First-principles data

uncovered (110) face of molybdenum, surface Mo atom (bonded to 10 Mo, and to B and Cl of the adsorbate; 0.1 Å above the adsorbate-free surface's top heavy atom; one of 2 alike) beside reacted BCl3 (split into BCl (on Mo) and 2 × Cl (on Mo)), θ = 0.89 nm⁻² by RPBE ΔSCF on r2SCAN+rVV10 geometries (remark: its lab check passed, but had no case like this; other products may be lower) -> core-level Mo 3d5/2 binding energy (from the Fermi level, calibrated to one measured line) 227.72 eV, core-level Mo 3d5/2 binding-energy shift (relative to the substrate's own line) -0.17 eV